Simulation summary

## Pt3Ag2 (C2/m)
PET-OMAD-S (machine-learned potential) results
volume: 15.5 Å³ per atom

## Na2Li2PbSb2 (R-3m)
PET-MAD-S 1.6+D3(BJ) (machine-learned potential) results
lowest optical phonon at the zone centre (negative if imaginary): 41.39 cm⁻¹

## TaW2MoS8 (P1), neutral vacancy on the S sublattice (V(S)) (site 6 of 8), 24-atom cell
GFN1-xTB (tight binding) results
remark: doubtful: the average over energy may be far from the value at the Fermi level itself, and can even change the other way
density of states within about 0.4 eV of the Fermi level: 0.104 states/eV per atom

## ordered Mg0.4Zn0.6S0.6Te0.4 (R3m)
r2SCAN+SOC results
hole mass (harmonic mean over directions): 0.299 m_e

## Na2TlAs (P21/m), neutral interstitial Na (Na(i)), 32-atom cell
HSE06 hybrid DFT results
theoretical gap between filled and empty levels: 0.000 eV

## glaserite-type Rb1.5Na0.5RuO4, F atom occupying an O lattice site (F(O)) (2-fold site), 1 in 24
DFT (PBEsol) results
theoretical widest gap near the Fermi level: 0.228 eV
theoretical gap between filled and empty levels: 0.228 eV

## Si (Ia-3), Ga substituting for Si, 1 in 64
r2SCAN meta-GGA results
theoretical gap between filled and empty levels: 0.000 eV

## Sc2FeAg (110) surface (P4/mmm), 4.4 Å film
HSE06 hybrid DFT results
remark: doubtful: it includes the strain energy of another functional's geometry
surface energy: 1.54 J/m²

## Co2PtNi2Al5 (P4mm), neutral Pt-on-Co antisite (site 2 of 2), 40-atom cell
DFT (PBEsol) results
remark: doubtful
net spin moment of the cell: 0.673 μB

## Ru4Rh5 (I4/mmm), Fe atom occupying a Rh lattice site (Fe(Rh)) (next to 8 Rh and 4 Ru), 1 in 15
DFT (PBEsol) results
substitution energy: 0.30 eV

## CrGe2F6 (P-1), neutral vacancy on the F sublattice (V(F)) (site 2 of 3), 36-atom cell, from the pure elements
HSE06 hybrid DFT results
remark: doubtful: it includes the strain energy of another functional's geometry
defect formation energy: 4.80 eV

## TaMo5 (P-3m1), (11-20) surface, 4.5 Å film
DFT (PBEsol) results
density of states within about 0.2 eV of the Fermi level: 1.198 states/eV per atom

## ZrNb3CN3 (P3m1)
MS-B86bl results
remark: doubtful: it includes the strain energy of another functional's geometry
energy of formation: -1.04 eV per atom

## MnFeCo3Ni3 (C2/m)
MACE-MPA-0 (machine-learned potential) results
bulk modulus: 187 GPa

## SrMgPd (100) surface (Pnma), 7.5 Å film
optB88-vdW results
work function: 3.81 eV

## Sr2CdTeO6 (010) surface (C2/m), 11.5 Å film
mBEEF results
remark: doubtful: it includes the strain energy of another functional's geometry
surface energy: 1.04 J/m²

## ZnBi2O4 (C2/m)
SevenNet-l3i5 (machine-learned potential) results
bulk modulus: 48 GPa

## HfTi2CrC4 (P-1), B atom occupying a C lattice site (B(C)) (next to 2 Cr, 1 Hf and 3 Ti), 1 in 16
r2SCAN meta-GGA results
density of states within about 0.4 eV of the Fermi level: 0.296 states/eV per atom
spin polarisation near the Fermi level: 50.47 %
net spin moment of the cell: 6.84 μB
largest spin moment on one atom: 1.988 μB

## CdS (Cm)
DFT (PBEsol) results
hole mass (harmonic mean over directions): 0.314 m_e
experimental value: CdS (phase not stated): hole mass 0.8 m_e (weighted average)

## Sc6WSb2 (10-10) surface (P-62m), 6.5 Å film
r2SCAN+SOC results
work function: 3.17 eV

## Y6BS5 (C2/m)
r2SCAN meta-GGA results
lattice constant a: 6.768 Å
lattice constant b: 11.71 Å
lattice constant c: 6.765 Å

## high-temperature BaGeO3
HSE06 hybrid DFT results
theoretical smallest direct gap: 5.571 eV

## Hf3Fe2Ni (P4/mmm), neutral vacancy on the Ni sublattice (V(Ni)), 24-atom cell, from the pure elements
DFT (PBEsol) results
defect formation energy: 1.46 eV

## SnGe5Si8 (Imm2), C substituting for Ge (site 3 of 5), 1 in 10
PET-MAD-S 1.6 (machine-learned potential) results
substitution energy: 1.84 eV